r2SCAN gives intermetallic LuOs2Al10 [Cmcm] a N(EF) with SOC of 0.27 per eV per atom and an E_coh (SOC) of 4.76 eV atom⁻¹. HSE06 gives SrRuO3 [R-3c] a calculated band gap in one spin channel of 1.75 eV. r²SCAN+rVV10 predicts that the francium sodium gadolinium chloride Fr2NaGdCl6 [Fm-3m] has a magnetization of 0.26 T. r²SCAN+rVV10 predicts that the cesium potassium mercury chloride Cs3K3HgCl8 [R-3m] has a cesium 5p occupation number per atom of 6.0, a barycentre of the filled part of the Cs 5p band referenced to the valence band edge Ev of -6.38 eV, a potassium 3p occupation number per atom of 6.0, a barycentre of the filled part of the K 3p band referenced to the valence band edge Ev of -11.29 eV, a mercury 5d occupation number per atom of 10 and a barycentre of the filled part of the Hg 5d band referenced to the valence band edge Ev of -4.66 eV.